Calculated properties

Calculations on Sn₃ZnPb₂S₆ [C2/m] (on the lattice of Pb2CdSn3S6) with DFT-PBEsol yield a mean NN distance of 2.634 Å and a mean distance between the zinc site and the 6 closest atoms of 2.670 Å. Calculations on C₄O₂Se₄ [P2₁/c] (on the lattice of C4O2S4) with HSE06+D3 yield a mean NN distance of 1.498 Å and a mean distance between the selenium site and the 2 closest atoms of 1.893 Å. With r²SCAN+rVV10, we obtain for BS [Fmm2] (on the lattice of BSe) a mean NN distance of 1.885 Å and a mean distance between the sulfur site and the 3 closest atoms of 2.042 Å. With DFT-r2SCAN, we obtain for In₄Hg₃CdLa₄Mg₄ [P4̄3m] (on the lattice of Mg4La4Zn3CdIn4) a mean NN distance of 3.177 Å and a mean distance between the mercury site and the 8 closest atoms of 3.184 Å. With DFT-HSE06, we obtain for Al₂In₄P₅As [P3m1] (+1.6% biaxial strain in the (0001) plane, other dimensions held) a mean NN distance of 2.498 Å, a smallest first-neighbour distance of indium of 2.555 Å and a longest In–neighbour distance in the first coordination sphere of 2.595 Å. With DFT-r2SCAN, we obtain for SnTi₂N [P6₃/mmc] (+2% biaxial strain in the (0001) plane, other dimensions held) a mean NN distance of 2.339 Å, a smallest first-neighbour distance of nitrogen of 2.126 Å and a longest N–neighbour distance in the first coordination sphere of 2.126 Å. Calculations on VAlO₃ [C2/m] (spins up-up-down) with DFT-PBEsol yield a mean NN distance of 1.875 Å. Calculations on ScNiSb [F-43m] (on the lattice of LuNiSb) with DFT-r2SCAN yield a mean NN distance of 2.699 Å and a mean distance between the scandium site and the 4 closest atoms of 2.699 Å.